DFT results

| formula | case | method | remark | result |
|---|---|---|---|---|
| interstitial H in non-crystalline In-Nb oxide of metal ratio In:Nb = 5:1 | 12 electron-trapping sites sampled, Fermi level at the CBM | DD-PBE0 | a learned potential made the glass; not checked against measurements; single trapped electrons weren't searched, and may be lower in hybrids | fraction of sites with thermodynamically stable charge state +1 75 %; fraction of sites with thermodynamically stable charge state -1 25 % |
| an O vacancy holding one H in amorphous Al-Sn-Zn oxide (Al:Sn:Zn = 1:2:4) | 6 sampled sites that can trap electrons, Fermi level at the conduction band minimum | HISS | a learned potential made the glass; not checked against measurements | fraction of sites with thermodynamically stable charge state +1 67 %; fraction of sites with thermodynamically stable charge state -1 33 % |
| H-occupied O vacancy in amorphous In-Sb oxide with In:Sb = 5:1 | 6 electron-trapping sites sampled, Fermi level at the CBM | HSE06 (relaxed in HSE06) | a learned potential made the glass; not checked against measurements | fraction of sites with thermodynamically stable charge state +1 100 % |
| interstitial H in amorphous In-Ga-Sn oxide (In:Ga:Sn = 1:1:1) | 12 sampled sites that can trap electrons, Fermi level at the conduction band minimum | HSE | a learned potential made the glass; not checked against measurements | fraction of sites with thermodynamically stable charge state +1 100 % |
| a-In-W-Zn-O (In:W:Zn = 3:1:2) containing an H_i defect | 18 electron-trapping sites sampled, Fermi level at the CBM | HSE | a learned potential made the glass; not checked against measurements; single trapped electrons weren't searched, and may be lower in hybrids | fraction of sites with thermodynamically stable charge state +1 67 %; fraction of sites with thermodynamically stable charge state -1 33 % |
| H at an interstitial site in a-SnO2 | 18 electron-trapping sites sampled, Fermi level at the CBM | HSE | a learned potential made the glass; not checked against measurements | fraction of sites with thermodynamically stable charge state +1 100 % |
| an O vacancy holding one H in amorphous In-Y oxide (In:Y = 5:1) | 6 sampled sites that can trap electrons, Fermi level at the conduction band minimum | HSE | a learned potential made the glass; not checked against measurements | fraction of sites with thermodynamically stable charge state +1 100 % |
| interstitial H in non-crystalline In-Hf oxide of metal ratio In:Hf = 5:1 | 18 electron-trapping sites sampled, Fermi level at the CBM | HISS | a learned potential made the glass; not checked against measurements | fraction of sites with thermodynamically stable charge state +1 94 %; fraction of sites with thermodynamically stable charge state -1 6 % |